First-principles data

C16H20Cl2CuN8O6 (#2) / r2SCAN+rVV10 shifted to the HSE06 gap / long-wavelength refractive index 1.75 / electronic dielectric constant 3.07 / refractive index at a wavelength of 589 nm 1.79 / Δn(λ → ∞) 0.337 / birefringence at 589 nm 0.364 / Vd 28
Ge(SO3)2 (#14) / r2SCAN shifted to the HSE06 gap / long-wavelength refractive index 1.75 / electronic dielectric constant 3.06 / refractive index at a wavelength of 589 nm 1.77 / Δn(λ → ∞) 0.076 / birefringence at 589 nm 0.081 / Vd 48
KInF3 (C2/m) / r2SCAN shifted to the HSE06 gap / long-wavelength refractive index 1.57 / electronic dielectric constant 2.46 / refractive index at a wavelength of 589 nm 1.60 / Δn(λ → ∞) 0.075 / birefringence at 589 nm 0.100 / Vd 25
stranskiite (CuZn2(AsO4)2) / r2SCAN shifted to the HSE06 gap / long-wavelength refractive index 1.80 / electronic dielectric constant 3.24 / refractive index at a wavelength of 589 nm 1.83 / Δn(λ → ∞) 0.100 / birefringence at 589 nm 0.113 / Vd 40 [expt.: refractive index = 1.874 (stranskiite, at 589 nm, greatest principal value)]
Cs2NiPd3F12 (#12) / r2SCAN+U shifted to the HSE06 gap / long-wavelength refractive index 1.82 / electronic dielectric constant 3.32 / refractive index at a wavelength of 589 nm 1.99 / Δn(λ → ∞) 0.193 / birefringence at 589 nm 0.350 / direct absorption onset at α = 1 μm⁻¹ 2.49 eV
Ca3Fe2Mo2O12 (#1) / r2SCAN+U shifted to the HSE06 gap / long-wavelength refractive index 2.35 / electronic dielectric constant 5.53 / refractive index at a wavelength of 589 nm 2.51 / Δn(λ → ∞) 0.084 / birefringence at 589 nm 0.105 / Vd 10
RbVBr3 (P63/mmc) / r2SCAN+U+rVV10 shifted to the HSE06 gap / long-wavelength refractive index 1.83 / electronic dielectric constant 3.35 / refractive index at a wavelength of 589 nm 1.87 / Δn(λ → ∞) 0.042 / birefringence at 589 nm 0.049 / Vd 33
RbNiFeF6 (#149) / r2SCAN+U shifted to the HSE06 gap / long-wavelength refractive index 1.45 / electronic dielectric constant 2.11 / refractive index at a wavelength of 589 nm 1.47 / Δn(λ → ∞) 0.023 / birefringence at 589 nm 0.026 / Vd 49
RbTlPdBr4 (Pmmm) / r2SCAN+rVV10 shifted to the HSE06 gap / long-wavelength refractive index 1.96 / electronic dielectric constant 3.85 / refractive index at a wavelength of 589 nm 2.05 / Δn(λ → ∞) 0.243 / birefringence at 589 nm 0.312 / direct absorption onset at α = 1 μm⁻¹ 3.24 eV
SbCl4F (#82) / r2SCAN+rVV10 shifted to the HSE06 gap / long-wavelength refractive index 1.77 / electronic dielectric constant 3.14 / refractive index at a wavelength of 589 nm 1.82 / Δn(λ → ∞) 0.108 / birefringence at 589 nm 0.130 / Vd 17
CuC10N2H6I4Br2 (#2) / r2SCAN+rVV10 shifted to the HSE06 gap / long-wavelength refractive index 1.97 / electronic dielectric constant 3.90 / refractive index at a wavelength of 589 nm 2.06 / Δn(λ → ∞) 0.411 / birefringence at 589 nm 0.446 / direct absorption onset at α = 1 μm⁻¹ 2.76 eV
Li2MnCrF6 (P1) / r2SCAN+U shifted to the HSE06 gap / long-wavelength refractive index 1.46 / electronic dielectric constant 2.14 / refractive index at a wavelength of 589 nm 1.47 / Δn(λ → ∞) 0.006 / birefringence at 589 nm 0.007 / Vd 77
LaCrTaO6 (#163) / r2SCAN+U shifted to the HSE06 gap / long-wavelength refractive index 2.11 / electronic dielectric constant 4.43 / refractive index at a wavelength of 589 nm 2.19 / Δn(λ → ∞) 0.085 / birefringence at 589 nm 0.087 / direct absorption onset at α = 1 μm⁻¹ 2.68 eV
GdCrPoO6 (#163) / r2SCAN shifted to the HSE06 gap / long-wavelength refractive index 2.44 / electronic dielectric constant 5.96 / refractive index at a wavelength of 589 nm 3.28 / Δn(λ → ∞) 0.545 / birefringence at 589 nm 1.475 / direct absorption onset at α = 1 μm⁻¹ 2.07 eV
PbAl2I2Br6 (#12) / r2SCAN shifted to the HSE06 gap + spin-orbit coupling / long-wavelength refractive index 1.94 / electronic dielectric constant 3.78 / refractive index at a wavelength of 589 nm 2.02 / Δn(λ → ∞) 0.145 / birefringence at 589 nm 0.179 / Vd 16
type-V clathrate Si (P63/mmc) / r2SCAN shifted to the HSE06 gap / long-wavelength refractive index 3.03 / electronic dielectric constant 9.16 / refractive index at a wavelength of 589 nm 3.38 / Δn(λ → ∞) 0.012 / birefringence at 589 nm 0.021 / direct absorption onset at α = 1 μm⁻¹ 2.45 eV [expt.: Si (Fd-3m): refractive index = 3.5 (mid-infrared), electronic permittivity = 11.9 (300 K)]
Ba6Rh5O15 (#155) / r2SCAN shifted to the HSE06 gap / long-wavelength refractive index 2.66 / electronic dielectric constant 7.08 / Δn(λ → ∞) 1.186 / birefringence at 589 nm 0.094 / direct absorption onset at α = 1 μm⁻¹ 1.64 eV / calculated absorption onset relative to the band gap 0.09 eV
Tl2Ni3Se4 (#69) / r2SCAN shifted to the HSE06 gap / long-wavelength refractive index 3.38 / electronic dielectric constant 11.4 / refractive index at a wavelength of 589 nm 4.29 / Δn(λ → ∞) 0.066 / birefringence at 589 nm 0.367 / direct absorption onset at α = 1 μm⁻¹ 1.53 eV
Zr(NH2)2F2 (#12) / r2SCAN+rVV10 shifted to the HSE06 gap / long-wavelength refractive index 1.71 / electronic dielectric constant 2.93 / refractive index at a wavelength of 589 nm 1.74 / Δn(λ → ∞) 0.174 / birefringence at 589 nm 0.216 / Vd 29
Cs2TlAl3F12 (#166) / r2SCAN shifted to the HSE06 gap / long-wavelength refractive index 1.52 / electronic dielectric constant 2.31 / refractive index at a wavelength of 589 nm 1.53 / Δn(λ → ∞) 0.002 / birefringence at 589 nm 0.003 / Vd 61
Na3Sc3TeS8 (#166) / r2SCAN shifted to the HSE06 gap / long-wavelength refractive index 2.65 / electronic dielectric constant 7.02 / refractive index at a wavelength of 589 nm 3.03 / Δn(λ → ∞) 0.368 / birefringence at 589 nm 0.664 / direct absorption onset at α = 1 μm⁻¹ 2.60 eV
ordered K0.5Na0.5GaI2 (#10) / r2SCAN+rVV10 shifted to the HSE06 gap / long-wavelength refractive index 2.17 / electronic dielectric constant 4.69 / refractive index at a wavelength of 589 nm 2.29 / Δn(λ → ∞) 0.020 / birefringence at 589 nm 0.027 / Vd 13
BaCoNpO5 (#15) / r2SCAN+U shifted to the HSE06 gap / long-wavelength refractive index 2.09 / electronic dielectric constant 4.35 / refractive index at a wavelength of 589 nm 2.17 / Δn(λ → ∞) 0.124 / birefringence at 589 nm 0.144 / direct absorption onset at α = 1 μm⁻¹ 3.40 eV
CaCu2F6 (#139) / r2SCAN shifted to the HSE06 gap / long-wavelength refractive index 1.57 / electronic dielectric constant 2.46 / refractive index at a wavelength of 589 nm 1.59 / Δn(λ → ∞) 0.018 / birefringence at 589 nm 0.013 / Vd 34